Calculated properties

| formula | space group | system | functional | remark | result |
|---|---|---|---|---|---|
| amorphous gallium-zinc oxide (1:1 Ga:Zn) | - | Ga atom (bonded to 4 O; 3.42 Å from the defect) at interstitial H (charge -1; as a hydroxyl; nearest metals Zn at 2.4 Å, Zn at 2.4 Å, Zn at 2.6 Å, Zn at 2.7 Å and Zn at 3.2 Å) | LAK on r2SCAN geometries | such values missed their lab check; a learned potential made the glass; metals trap two of the electrons; includes a lasting rearrangement of the glass | ⁷¹Ga quadrupole coupling C_Q (eQV_zz/h) 16.0 MHz |
| C | Fd-3m | substitutional Si on the C site at the 30° Shockley partial dislocation, Burgers vector 1/6⟨112⟩, line along ⟨110⟩, glide plane (111), core structure: glide set, with its core atoms paired along the line, one defect per 10.1 Å of line | DFT-r2SCAN | - | nearest-neighbor distance of Si at the dislocation core, charge state 0 1.70 angstrom; Löwdin charge on Si at the dislocation core in charge state 0 1.22 e; lowest-energy site to core center distance (q = 0) 1.8 angstrom; ΔV/V (Voronoi) of its most favorable site in the clean core (q = 0) 8.4 % |
| surface reaction HCOOH_ads → HCOO_ads + H_ads on Rh(211) with 2.8 × 10¹⁴ cm⁻² of preadsorbed CH2CHCH2 | - | cell cross-section 1.07 nm^2 | RPBE//rev-vdW-DF2 | any barrier to entering the layer is left out | ETS − E(gas-phase reactant) 0.69 eV |
| O-adsorbed Nb(110) (θ = 19.6 O/nm², initially adsorbate-free surface) | - | removal of one surface atom as Nb(g), 0.92 nm^2 surface supercell | r2SCAN+rVV10 | not checked against measurements; a rebuilt layer, which a real surface needn't reach; an upper bound | lowest removal energy found among the sites, with any ligands supplied by the surface 8.15 eV |
| Ru | P63/mmc | F-N pair (F off-centre on a vacant Ru site and interstitial N), 96-site supercell, 2.47 Å apart, sharing no host neighbours, F beside 3 Ru, N beside 5 Ru | DFT-r2SCAN | not checked against measurements; may include binding to the vacancy beside F; the interaction reaches far, so further shells and periodic images may matter | Eb (positive if bound) 1.183 eV |
| 4H-SiC | P63mc | B_{C}–Mg_{Si}, 4H polytype, charge -2, spin 1/2, on the quasi-cubic site of C and the quasi-cubic site of Si, about C3v symmetry, nucleus: B with 3 Si at 1.89 to 1.90 Å and 1 Mg at 2.21 Å, part of the defect and with the most spin | DFT-HSE06 | in a test radical the isotropic part was over 25% off the all-electron value | smallest-magnitude ¹¹B A-tensor principal component 3.73 MHz; intermediate-magnitude principal value of the ¹¹B hyperfine tensor 3.73 MHz; largest-magnitude principal value of A(¹¹B) 104 MHz; core-polarization contribution to the ¹¹B isotropic hyperfine coupling constant -44.2 MHz |
| non-crystalline HfO2 carrying 6.7 fluorine atoms per nm² of surface | - | Mo atom (bonded to 6 F, and to O of the surface) of intact adsorbed MoF6, surface coverage 0.84 nm⁻² | PBEsol ΔSCF on r2SCAN+rVV10 geometries | its lab check passed, but had no case like this; one small patch, and a learned potential made the glass; the surface is metastable, as it has a lower form; its calibration, in a metal, may not carry over; a bond of the surface opens; less sure, as electrons probably drifted into a level that the hole pulls down; functionals disagree widely; less sure for a transition metal in a compound | Mo 3d5/2 core ionization energy (relative to the vacuum level of the surface with no adsorbate, calibrated using one experimental peak) 239.54 eV |
| beta-Ga2O3 | C2/m | Si_{O} defect, neutral defect, Si relaxed away from the ideal threefold O position shared by two Ga-centered tetrahedra | DFT-r2SCAN | - | shortest Si–O distance among the neighbors of Si and of its initial site 1.79 angstrom; Si–O bond-stretching force constant (closest O atom among the neighbours of Si and of its original site) 10.7 eV/Å²; Si–Ga distance for the 3 nearest Ga atoms among the neighbors of Si and of its initial site 2.22 angstrom; Si–Ga stretching force constant for the 3 nearest Ga atoms among the neighbors of Si and of its initial site 14.5 eV/Å² |
| a Ga dangling bond (backed by three N) near the interface of Al2O3 on Al0.25Ga0.75N(0001) | - | 0.9 Å into the Al0.25Ga0.75N from interface 1, the Ga face, (0001), of Al0.25Ga0.75N against Al2O3, total charge 0, reaction: Ga• + HF → Ga-F + H | DFT-r2SCAN | one path at one site in one model; not checked against measurements | reaction energy ΔEr with non-interacting reactants and non-interacting products 0.35 eV |
| the reactant complex of the gas-phase abstraction Sb(N(CH3)2)3 + O → Sb(CH3NCH2)(N(CH3)2)2 + OH | - | triplet | ωB97X-D3(BJ) | - | scissile C–H bond distance 1.10 angstrom; carbon-hydrogen bond order from Mayer analysis for the bond that the reaction breaks 0.94; oxygen–hydrogen distance for the bond that the reaction forms 2.26 angstrom; MBO of the O–H bond that forms in the reaction 0.04 |
| Cu | Fm-3m | ordered alloy with silver at a site fraction x = 1/16 on the copper sublattice, Cu15Ag, neutral, Im-3m symmetry | DFT-PBEsol | - | lattice constant a_avg expressed for the parent unit cell 3.601 angstrom |
| a-ZrO2 | - | reaction Zr-O + H2S → Zr-SH + H-O of one molecule with one Zr-O bond, bond selected as typical, Zr–O distance 2.04 Å, first shell of 6 O for the attacked Zr and 3 Zr for the leaving O, Zr–O–Zr angles involving the bond 106°, 142° | PBE0-D3(BJ) on r2SCAN+rVV10 geometries | a learned potential made the glass; the attacked bond doesn't fully break | computed E_LUMO − E_HOMO at Γ for the TS cell 5.34 eV; computed Eg(Γ) of the product cell 5.08 eV |
| ZnO | - | S_{O}–S_{O}, charge +1, spin 1/2, about Cs symmetry, nucleus: S with 4 Zn at 2.27 to 2.34 Å, part of the defect and with the most spin, mean of 2 alike | r2SCAN on HSE06 geometries | this charge is never the stable one; the isotropic part lacks core polarization | isotropic ³³S hyperfine constant 38.4 MHz; anisotropic ³³S hyperfine parameter b (A∥ = a + 2b) 29.5 MHz |
| AlTa2C | P63/mmc | Re_{i} migration | DFT-r2SCAN | - | magnetic moment of Re in the lowest-energy state 0 Bohr magnetons; relaxation volume in the lowest-energy state 13.7 Å3; shortest Re-Al distance in the lowest-energy state 2.36 angstrom; shortest Re-Ta distance in the lowest-energy state 2.65 angstrom |
| (101) α-cristobalite SiO2 bearing 4.9 NH2 groups per nm² | - | etch step (*O)2SiF2 + HF(g) → (*O)SiF3 + *OH (HF breaking the Si-O back bond; once the site has reacted with 1 HF), supercell cross-section 1.63 nm² | HSE06-D3(BJ)//r2SCAN+rVV10 with a ωB97M-V cluster correction | not checked against measurements; the surface is metastable, as it has a lower form | reactant adsorption energy (negative if bound) -0.60 eV; E_rxn (product minus isolated reactants) -0.10 eV |
| AlN | - | Os_{Al} defect, charge -1, spin 1, about C3v symmetry, nucleus: N with 3 Al at 1.82 to 1.85 Å and 1 Os at 2.12 Å, 2.12 Å from the atom with the most spin, mean of 3 alike | r2SCAN on HSE06 geometries | in a test radical the isotropic part was over 25% off the all-electron value | ¹⁴N isotropic hyperfine coupling constant 4.45 MHz; ¹⁴N dipolar HFCC A_dip (A∥ = A_iso + 2A_dip) -1.54 MHz |
| an extra Ni atom in organosilicate glass (SiCOH) with one methyl group to each Si | - | charge -1, Fermi level at mid-gap, mean over cells' lowest sites | PBEsol on r2SCAN geometries | not checked against measurements; the glass is a bond-switching model | solution energy relative to bulk Ni 5.22 eV; E_sol (ref. free Ni atom) -0.24 eV |
| the gas-phase dissociation PH2(hmds) → PH(hmds) + H | - | hmds: bis(trimethylsilyl)amido | r2SCAN-D4//ωB97X-D3(BJ) | not checked against measurements | D_0 3.01 eV |
| polar orthorhombic HfO2 (space group Pca2_1) with 6.25% of the cations replaced by La and 6.25% by Ta | - | (001) film under -2% biaxial strain, one quasirandom Hf28La2Ta2O64 supercell, lowest of the unconstrained polarization-reversal paths found, 32 f.u. reversed | HSE06 on r2SCAN+rVV10 geometries | not checked against measurements | polarization reversal barrier 36.3 meV per formula unit |
| SiH4 adsorbed on Si-terminated TaSi2(10-12) precovered with 6.5 I per nm² | - | cell cross-section 1.53 nm^2 | optB88-vdW//rev-vdW-DF2 | the search may have missed a lower arrangement of the layer; a rough estimate, and no saddle; the path's top lies elsewhere | adlayer penetration energy, referenced to the gas-phase molecule 1.51 eV |
| individual Zn atom on the (0001) surface of Os | - | - | DFT-PBEsol | the same calculation in r2SCAN+rVV10 missed its lab check on metal adatoms | E_ads (vs. isolated atom, negative = bound) -2.001 eV |
| Ta diffusion along the coincidence interface of Ru(0001) with Ta-terminated WC-type TaN(0001) | - | periodic interface cell with 16:13 surface cells, 13.9° between the lattices, TaN strain 2.2% × 2.2% | DFT-PBEsol | the same calculation in r2SCAN missed its lab check; an idealized interface; metastable, as the host can rebuild around the defect | diffusion activation energy along [2-1-10], including any defect formation 4.16 eV; diffusion activation energy along [01-10], including any defect formation 4.16 eV; minimum activation energy over directions, referenced to bulk diffusion -1.20 eV; effective boundary activation energy with segregation, Qgb + E_seg, minus the bulk activation energy (lowest-Q direction) -1.42 eV |
| InGaZnO4 | - | recoiling O atom, layered, Ga/Zn-ordered structure, axes b < a < c, bonded to 1 Ga and 3 In, 182-atom cell at 0 K, kicked about 3° off [001], 56° from pointing at a bonded neighbour, on a line that passes 1.7 Å from the O atom 4.5 Å ahead | r2SCAN molecular dynamics | this method missed its lab check in oxides; may be off, as a trajectory didn't conserve energy well; from the kinematics of one head-on collision with a free atom | E_min of H ions to transfer Ed (any surviving defect) 67.3 eV; E_min of He ions to transfer Ed (any surviving defect) 23.4 eV; E_min of B ions to transfer Ed (any surviving defect) 15.6 eV; E_min of F ions to transfer Ed (any surviving defect) 15.1 eV; E_min of Ar ions to transfer Ed (any surviving defect) 18.4 eV; E_min of As ions to transfer Ed (any surviving defect) 25.9 eV |
| Si52N56H16 supercell representing Si-rich amorphous SiN:H with 13 at% H | - | reaction Si-Si + NH3 → Si-NH2 + H-Si of one molecule with one Si-Si bond, one bond (d = 2.37 Å) picked for its low-lying product, attacked Si with 3 N and 1 Si neighbours, leaving Si with 3 N and 1 Si neighbours at 98°, 98°, 117° to the bond | PBE0-D3(BJ) on r2SCAN+rVV10 geometries | the same calculation in r2SCAN+rVV10 missed its lab check on reaction energies; the glass is a bond-switching model | net reaction energy E_rxn (reference: molecule in vacuum and empty glass matrix, negative values favorable) -2.38 eV |
| bare (110)-oriented InP substrate | - | etch step *In + *PH2 + HF(g) → *In-F + PH3(g) (HF turning PH2 into PH3; once the site has reacted with 2 HF), supercell cross-section 1.47 nm² | HSE06-D3(BJ)//r2SCAN+rVV10 | not checked against measurements; a better way to the gas may need less | E_des of the gaseous product 1.34 eV |
| Ta5N6 | P63/mcm | O migration by the interstitial mechanism, in the slowest direction, within the (001) plane | r2SCAN+rVV10 + harmonic transition-state theory on rescaled r2SCAN geometries and vibrations | not checked against measurements; the real crystal is probably full of vacancies, unlike this ideal one; a lower path may have been missed; most of the impurity would be trapped at vacancies, so a measured diffusivity would be lower | log₁₀ D (D in m²/s) at 100 °C -39.7; log₁₀ D (D in m²/s) at 400 °C -24.7; log₁₀ D (D in m²/s) at 800 °C -17.8; effective activation energy of diffusivity, −kB d(ln D)/d(1/T), at 400 °C 2.49 eV; base-10 logarithm of the Arrhenius prefactor for diffusion in m²/s at 400 °C -6.1 |
| nickel thermal ALD on Ni(111), precursor Ni(CH2CHCH2)2, second reactant HI, third reactant H2 | - | doses: 10 Pa for 2 s then 100 Pa for 10 s then 100 Pa for 10 s, with 5 s purges | a mean-field microkinetic model on optB88-vdW//rev-vdW-DF2 (worse than guessing on published processes) | this model missed its lab check; the model has no sink for the precursor's carbon, so any that stays limits growth; self-limited growth | net number of Ni atoms deposited per unit area per cycle at 200 °C 2.4 atoms/nm² |
| Be/Ge co-doped rocksalt AlN with 12.5% Be and 12.5% Ge on the cation sites | - | fully relaxed, single Al36Be6Ge6N48 SQS | DFT-r2SCAN | the same calculation in r2SCAN+rVV10 missed its lab check | total energy relative to the wurtzite structure 469.9 meV per formula unit |
| an extra O atom in amorphous Ru72B28 | - | in one cell, at the highest saddle of the easiest endless path, with nearby atoms B 1.41, Ru 2.00, Ru 2.13, Ru 2.33, Ru 2.45 Å away, without zero-point energy | DFT-r2SCAN | not checked against measurements; a most stable site has a host atom moved to another place, and a lower one may have been missed; an unconverged hop may be higher; for H in metallic glasses such barriers are mostly above the measured ones; a learned potential made the glass | Ea,diff 1.97 eV |
| pristine W(110) | - | surface W atom (bonded to H and 10 W; level with the adsorbate-free surface's top heavy atom; one of 2 alike) beside reacted HI (split into I (on W) and H (on W)), surface coverage 0.88 nm⁻² | r2SCAN on r2SCAN+rVV10 geometries | other products may be lower | ground-state Bader charge of W 0.14 e; q_Bader(W) with the core hole (hole charge included) -0.45 e; max–min spread in initial-state W 4f7/2 chemical shifts among like atoms 0.06 eV |
| non-crystalline In–Ga–Zn oxide with [In]:[Ga]:[Zn] = 1:3:2 | - | O atom (bonded to 1 Ga and 2 Zn at 1.85 to 1.91 Å), defect-free, melt-quenched sample 6 | LAK on r2SCAN geometries | such values missed their lab check; a learned potential made the glass | ¹⁷O quadrupolar coupling constant C_Q -3.36 MHz |
| amorphous In-Ga-Zn oxide (In:Ga:Zn = 3:2:1) | - | Zn atom (bonded to 4 O; 2.96 Å from the defect) at interstitial H (charge -1; as H on metal; nearest metals In at 1.8 Å, Ga at 2.4 Å, Ga at 2.9 Å, In at 2.9 Å and Zn at 3.0 Å) | LAK on r2SCAN geometries | such values missed their lab check; a learned potential made the glass; usually not the lowest form at this charge | C_Q(⁶⁷Zn) 23.3 MHz |